First-principles data

Sr2Ag4SnBi3 (P-4m2), 119Sn Mössbauer spectrum by r²SCAN+rVV10 → Sn Mössbauer isomer shift with respect to CaSnO₃ or SnO₂ 2.38 mm/s, quadrupolar splitting for Sn 1.48 mm/s, electric field gradient V_zz at Sn -17.9 ×10²¹ V/m², tin electric field gradient (EFG) asymmetry parameter 0.00
Ni-Ir-Sn compound Ni₄IrSn (No. 12), 119Sn Mössbauer resonance by DFT (r2SCAN) → Sn Mössbauer isomer shift with respect to CaSnO₃ or SnO₂ 1.23 mm/s, quadrupolar splitting for Sn -0.41 mm/s, electric field gradient V_zz at Sn 4.94 ×10²¹ V/m², tin electric field gradient (EFG) asymmetry parameter 0.04
Ta-Ga-Sn compound Ta₅Ga₂Sn (No. 140), 119Sn Mössbauer resonance by DFT (r2SCAN) → Sn Mössbauer isomer shift with respect to CaSnO₃ or SnO₂ 1.43 mm/s, quadrupolar splitting for Sn -0.46 mm/s, electric field gradient V_zz at Sn 5.58 ×10²¹ V/m², tin electric field gradient (EFG) asymmetry parameter 0.00
SnCl₂F₂ (No. 2), 119Sn Mössbauer resonance by r²SCAN+rVV10 → Sn Mössbauer isomer shift with respect to CaSnO₃ or SnO₂ 0.38 mm/s, quadrupolar splitting for Sn -1.17 mm/s, electric field gradient V_zz at Sn 12.3 ×10²¹ V/m², tin electric field gradient (EFG) asymmetry parameter 0.96